Calculated properties

* Ca2SnBi4 (I4/mmm): r2SCAN+rVV10 ρ × λ (worst axis) 23.6 ×10⁻¹⁶ Ω m²
* NiCo2Te6 (P-31m, no. 162): r2SCAN+rVV10 ρ × λ (worst axis) 32.0 ×10⁻¹⁶ Ω m²
* Zr2Pd2In (P42/mnm, no. 136): r2SCAN ρ × λ (worst axis) 29.5 ×10⁻¹⁶ Ω m²
* V2Co3Pt (Cmmm, no. 65): r2SCAN ρ × λ (worst axis) 23.8 ×10⁻¹⁶ Ω m²
* La3Ge4 (Cmcm, no. 63): r2SCAN ρ × λ (worst axis) 66.2 ×10⁻¹⁶ Ω m²
* Zr4Rh (Cc): r2SCAN ρ × λ (worst axis) 26.4 ×10⁻¹⁶ Ω m²
* Sc2SnSe (Pmmn, no. 59): r2SCAN ρ × λ (worst axis) 76.0 ×10⁻¹⁶ Ω m²
* W3Ru3Pt2 (Pmmm): r2SCAN ρ × λ (worst axis) 14.0 ×10⁻¹⁶ Ω m²
* Ti5ZnBi3 (P63/mcm): r2SCAN ρ × λ (worst axis) 30.3 ×10⁻¹⁶ Ω m²
* Ba4Pd3Ge (Pmm2, no. 25): r2SCAN ρ × λ (worst axis) 121 ×10⁻¹⁶ Ω m²
* ordered Ta0.5Nb0.5Au (Pmma, no. 51): r2SCAN ρ × λ (worst axis) 13.4 ×10⁻¹⁶ Ω m²
* ordered Ni3Sn0.25Ge0.75 (P4/mmm, no. 123): r2SCAN ρ × λ (worst axis) 52.6 ×10⁻¹⁶ Ω m², transport spin polarization Pt 16 %
* Tl2CaIrO6 (P21/c): r2SCAN ρ × λ (worst axis) 72.2 ×10⁻¹⁶ Ω m², transport spin polarization Pt -24 %
* Ca3AgP (Pnma, no. 62): r2SCAN+rVV10 ρ × λ (worst axis) 41.9 ×10⁻¹⁶ Ω m²
* CsBaMn2I8 (P-3, no. 147): r2SCAN+U+rVV10 ρ × λ (worst axis) 936 ×10⁻¹⁶ Ω m², transport spin polarization Pt 100 %
* Zr2Rh5In (Pbam): r2SCAN ρ × λ (worst axis) 25.3 ×10⁻¹⁶ Ω m²
* YbPdIn4 (Cmcm, no. 63): r2SCAN ρ × λ (worst axis) 23.2 ×10⁻¹⁶ Ω m²
* Nb5Pd (Cmmm, no. 65): r2SCAN ρ × λ (worst axis) 10.4 ×10⁻¹⁶ Ω m²
* Co3Cu2Ga8 (Cmmm): r2SCAN ρ × λ (worst axis) 15.9 ×10⁻¹⁶ Ω m²
* ScZrFeSi2 (C2/m, no. 12): r2SCAN ρ × λ (worst axis) 40.1 ×10⁻¹⁶ Ω m²
* LaPt3Ge (P4mm, no. 99): r2SCAN ρ × λ (worst axis) 15.9 ×10⁻¹⁶ Ω m²
* Pu2I5 (C2/c, no. 15): r2SCAN+U ρ × λ (worst axis) 583 ×10⁻¹⁶ Ω m², transport spin polarization Pt 100 %
* Na6CdF12 (R-3): r2SCAN ρ × λ (worst axis) 135 ×10⁻¹⁶ Ω m², transport spin polarization Pt -100 %
* Ba2Zn3InGa4 (P-4m2, no. 115): r2SCAN ρ × λ (worst axis) 28.1 ×10⁻¹⁶ Ω m²